* β-Si3N4(10-10) termination carrying 4.5 NH2 + 4.5 NH per nm², surface N atom (bonded to 2 Si, and to O of the adsorbate; 2.5 Å below the adsorbate-free surface's top heavy atom) beside adsorbed atomic O, areal coverage of 0.76 per square nanometer: r2SCAN on r2SCAN+rVV10 geometries (remark: at best metastable, as a reacted form is lower; a bond of the surface opens) ground-state partial charge on N from Bader analysis -1.38 e, N Bader charge (core-hole state, incl. hole charge) -1.09 e
* Si(100)(2×1) with 0.5 ML OH and 0.5 ML H paired on each dimer, with OH confined to one side of the row, N atom (in a molecule with no bond to the surface; bonded to 2 N; accepting an H bond from O) of intact adsorbed benzotriazole, areal coverage of 0.85 per square nanometer: r2SCAN on r2SCAN+rVV10 geometries (remark: the surface is metastable, as it has a lower form) ground-state partial charge on N from Bader analysis -0.11 e